tetragonal O$_3$SrTi, Co-on-Ti substitution, net spin 2 μB at charge +1 and 1 μB at charge 0 by HSE06 (remark: the same atoms are lower as another defect; the spin is unsure; depends on the cell's size; may include a distortion of the host itself; such values missed their lab check) -> emission width at 0 K (electron capture at charge +1) 0.52 eV
cubic AsGa, interstitial Mo, net spin 2 μB at charge +2 and 1 μB at charge +1 by DD-r²SCAN (remark: such values missed their lab check) -> emission width at 0 K (electron capture at charge +2) 0.11 eV, emission width at 0 K (hole capture at charge +1) 0.11 eV
β-N$_4$Si$_3$, complex of interstitial H and interstitial H, net spin 1 μB at charge -1 and 0 μB at charge -2, in a metastable form at charge -2 by DD-r²SCAN (remark: one charge is never the lowest (negative U); a lower electronic state was found; the pair isn't bound at some charges; such values missed their lab check) -> emission width at 0 K (hole capture at charge -2) 0.83 eV
HfO$_4$Zr [Pc, No. 7], Ge-on-Hf substitution, net spin 0 μB at charge 0 and 1 μB at charge -1 by HISS (remark: one charge is never the lowest (negative U); one vibration describes it poorly; the host also self-traps holes; such values missed their lab check) -> emission width at 0 K (hole capture at charge -1) 0.48 eV
diamond cubic Si [Fd-3m], Sb on Si's site next to Zn on Si's site, net spin 1 μB at charge 0 and 0 μB at charge -1 by HISS (remark: such values missed their lab check) -> emission width at 0 K (electron capture at charge 0) 0.18 eV, emission width at 0 K (hole capture at charge -1) 0.13 eV
α-quartz GeO$_2$ [P3$_1$21, No. 152], O monovacancy, net spin 1 μB at charge +1 and 0 μB at charge 0, in a metastable form at charge 0 by DD-r²SCAN (remark: one charge is never the lowest (negative U); such values missed their lab check) -> emission width at 0 K (electron capture at charge +1) 0.53 eV, emission width at 0 K (hole capture at charge 0) 0.54 eV
wurtzite GaN [P63mc], Cd on Ga's site next to Mg on Ga's site, net spin 2 μB at charge 0 and 1 μB at charge -1 by HISS (remark: such values missed their lab check) -> emission width at 0 K (electron capture at charge 0) 0.42 eV
cassiterite (O$_2$Sn), Sn monovacancy, net spin 2 μB at charge -2 and 1 μB at charge -3 by r2SCAN (remark: one charge is never the lowest (negative U); such values missed their lab check) -> emission width at 0 K (hole capture at charge -3) 0.36 eV